Formula  Symmetry  System  Functional  Calculated energy gap of the cell's light-absorbing material [eV]
Ga2CuPS2  I-4m2  light: 638, lifetime: 1, gap: HSE06, bands: semilocal  HSE06, with r2SCAN's spin-orbit correction  1.61
Cd3BeTe4  I-42m  light: lamp, lifetime: 1, gap: HSE06, bands: semilocal  HSE06, with r2SCAN's spin-orbit correction  1.73
Cu2SiSeS2  Imm2  -  HSE06, with r2SCAN's spin-orbit correction  1.26
LiCd2InTe4  Pmn21  light: lamp, lifetime: 1, gap: HSE06, bands: semilocal  HSE06, with r2SCAN's spin-orbit correction  1.71